formula & space group & case & method & remark & result & observed \\
\hline
cubic HgTe & F$\bar{4}$3m & at 4 GPa & r2SCANh & - & theoretical lowest direct band-gap energy E$_{dir}$ 0.204 eV & HgTe (F-43m) at ambient pressure: band gap = 0.0 eV (300 K) \\
Ag$_3$VTe$_4$ & P$\bar{4}$3m & -2% biaxial strain in the (110) plane & PET-OMat-S (machine-learned potential) & - & wavenumber of the lowest-lying optical phonon at the Brillouin zone centre (negative if imaginary) 33.98 cm-1 & - \\
Sr$_2$Ag$_2$MgO$_2$Se$_2$ & I4/mmm & - & DFT (PBEsol) & - & cell volume per atom 17.9 Å³ per atom & - \\
Y$_2$HfIn$_2$ & Immm & - & HSE06 hybrid DFT & doubtful: it includes the strain energy of another functional's geometry & formation energy per atom -0.32 eV atom⁻¹ & - \\